| Crystal | Method | Remark | Energy of the proposed path's top above the adsorbed reactant [eV] |
|---|---|---|---|
| the reaction Al(EtCp)(CH3)2* → Al(CH3)2* + (EtCp)* on Al-terminated NiAl(100) | optB88-vdW//rev-vdW-DF2 | the same calculation in rev-vdW-DF2 missed its lab check; an adsorbate's ring lies on the surface, and has nearly left its metal; no saddle, as the path falls straight to the products | 0.16 |